* B27 TiSi, silicon-site germanium, 1 out of 16: PET-OMAD-S (machine-learned potential) ΔE<sub>sub</sub> 0.39 eV